Simulation summary

low-density amorphous InGaZnO$_{4}$ (4.75 g/cm³), O atom (neighbours Ga at 1.84 Å (which has 4 O), Zn at 1.89 Å (3 O), In at 2.09 Å (4 O); 2.82 Å from the defect) at an O vacancy (charge +2; the missing O was bonded to 1 In, 1 Ga and 1 Zn; nearest metals In at 2.3 Å, Zn at 2.4 Å, Ga at 2.7 Å, Zn at 2.9 Å and Zn at 3.5 Å), 1 eV smearing, energy calibration from the experimental ZnO peak position
functional: r2SCAN with a full core hole
remark: not checked against measurements; a learned potential made the glass; includes a lasting rearrangement of the glass
X-ray absorption cross-section σ at O K-edge peak 1 of 3: 1.26 Mb
O K-edge XAS peak cross-section (peak 2 of 3): 0.76 Mb
σ$_{abs}$ at the 3rd of 3 O K-edge peaks: 0.68 Mb

low-density amorphous form of SiO$_{2}$, reaction Si-O + H2O → Si-OH + H-O of one molecule with one Si-O bond, one scissile bond of 1.63 Å selected for a low-lying transition state, with 4 O around the target Si and 2 Si around the leaving O, whose other bond is at 125° to it
functional: r2SCAN+rVV10
remark: not checked against measurements; the glass is a bond-switching model
E(pre-reaction complex) − E(empty glass) − E(free molecule): -0.56 eV